We ran r²SCAN+rVV10 on a neutral Mo vacancy in 2H-MoSe2 in P63/mmc (Mo-rich) and found that its defect formation enthalpy ΔH_f is 6.01 eV. We ran r²SCAN with HSE06 band edges on the point defect Va(As) in ZnSiAsP in I212121, #24 and found that its unpaired electron count at charge +1 is 0.00, its unpaired electron count at charge 0 is 1 and its unpaired electron count at charge -1 is 0.00. We ran r²SCAN+U on the (010) surface of La5Mo2O12 in P1, #1 (top layer O (out of 4 O), then LaMo2O4 and, on the other side, top layer 3 O (out of 4 O), then 2 La) and found that its surface energy γ̄ (mean of top and bottom surfaces) is 1.14 J m-2 and its average isotropic surface stress (positive = tensile) is 1.0 N/m. We ran r²SCAN+rVV10 on Ba6Rh2Cu in C2/m, #12 and found that its cell volume per atom is 42.6 Å³ per atom. We ran r²SCAN+rVV10 on a configurationally random alloy of Pb0.5Mn0.5S in Fm-3m, #225 (remark: The cell didn't keep the structure that is given, since its atoms lie 0.36 Å (rms) from their sites, so its values are those of a distorted form) and found that its E_mix is 83.0 meV atom⁻¹, its regular-solution interaction parameter is 0.664 eV per shared site, its ρ is 6.08 g/cm3 and its deviation from Vegard's law, (V − V_Vegard)/V_Vegard is 4.7 %. When the point defect Va(Mg) in SrMg2N2 in P-3m1, #164 is calculated with r²SCAN with HSE06 band edges, the unpaired electron count at charge -1 is 1 and the unpaired electron count at charge -2 is 0.00. We ran r²SCAN with HSE06 band edges on the point defect Cl(S) in Ag3Cu3P2S8 in P1, #1 (crystallographic site 1a located at 0.4, 0.5, 0.78) and found that its PL FWHM (300 K, hole capture, initial charge -1) is 0.30 eV. When S vacancy in 4H-SnS2 in P63mc (site 2a at 0 0 0.12) is calculated with r²SCAN+rVV10 with HSE06 band edges (remark: further charges may be stable), the ZPL position for hole capture by a center of charge +1 is 1.22 eV, the relaxation energy for hole capture in charge state +1 is 0.66 eV, the avg. phonon energy (h⁺ capture at q = +1) is 22 meV, the Huang–Rhys factor S (lower bound, hole capture, q = +1) is 29.8, the classical hole capture barrier (q = +1) is 0.12 eV and the emission maximum assuming radiative hole capture by a center of charge +1 is 0.56 eV. When the (210) surface of BaCuSi in P213, #198 (top layer Cu, then Cu and Si) is calculated with r2SCAN meta-GGA, the vertical relaxation of surface copper (negative towards the centre of the slab) is -0.65 Å. We ran r2SCAN meta-GGA on diffusion of interstitial Hf in β-silicon nitride (q=+2, unpaired electrons: 2) (remark: this method missed its lab check) and found that its migration barrier along [0 0 1] is 0.63 eV. We ran r²SCAN with HSE06 band edges on the point defect Li(Sr) in Sr2(CN2)Cl2 in C2/m, #12 (remark: further charges may be stable) and found that its unpaired electron count at charge 0 is 1 and its unpaired electron count at charge -1 is 0.00. We ran r²SCAN with HSE06 band edges on the point defect Mg(Y) in NaYRuH6 in F-43m, #216 (remark: further charges may be stable) and found that its triple donor level (+3/+2) above E_v is 0.29 eV, its triple donor level (+3/+2) below E_c is 3.66 eV, its double donor level (+2/+1) above E_v is 0.71 eV, its double donor level (+2/+1) below E_c is 3.23 eV, its transition level (+1/-1) above E_v is 1.38 eV and its transition level (+1/-1) below E_c is 2.56 eV.